DFT results

r2SCAN gives Au4Cs6H (P4/mnc) a plasma frequency of 1.21 eV, a rms Fermi velocity of 2.07 ×10⁵ m/s, a resistivity times mean free path of 73.5 ×10⁻¹⁶ Ω m², a lowest plasma frequency of 0.97 eV, a highest plasma frequency of 1.59 eV and a resistivity times mean free path along best axis of 44.4 ×10⁻¹⁶ Ω m². r2SCAN predicts that PtSnZn (Pnma) has a width of hyperbolic range of 0.00 eV and a mean interband ε2 from 800 to 2500 nm of 46. GW (G₀W₀@r2SCAN) gives BiLuO3 (Pnma) a calculated least direct gap of 4.41 eV, a quasiparticle weight at valence top of 0.77, a quasiparticle weight at conduction bottom of 0.82, a calculated band gap with spin-orbit coupling of 3.95 eV and a calculated least direct gap with spin-orbit coupling of 3.95 eV. r2SCAN gives Ca3Cu2In9 (Immm) a mean Bader charge (Ca) of 1.36 e, a mean Bader charge (Cu) of -0.37 e and a mean Bader charge (In) of -0.37 e. r2SCAN predicts that Al4Ga3Ti2 (C2/m) has an electrons per atom (filled shells, Ti 3d) of 3.1, a band centre from the Fermi level (filled shells, Ti 3d) of -1.45 eV, an electrons per atom (filled shells, Ga 4s) of 1.1, a band centre from the Fermi level (filled shells, Ga 4s) of -6.18 eV, an electrons per atom (filled shells, Ga 4p) of 2.2 and a band centre from the Fermi level (filled shells, Ga 4p) of -3.79 eV. r2SCAN+rVV10 predicts that InSb2Te (P4/mmm) has a unscreened plasma energy of free electrons of 8.01 eV, a least unscreened plasma energy over polarisations of 7.76 eV, a lowest plasmon of 14.71 eV, a plasmonic quality −ε1/ε2 at 633 nm of 0.73, a sunlight absorbed by an opaque piece of 24 % and a daylight through a 10 nm film of 20 %. r2SCAN+SOC predicts that NiPt5Sb (P4/mmm) has an orbital moments (spins along a, Ni) of 0.052 μB and an orbital moments (spins along b, Ni) of 0.036 μB. r2SCAN predicts that InPd2Sm2 (P4/mbm) has a states at the Fermi level of 0.54 per eV per atom.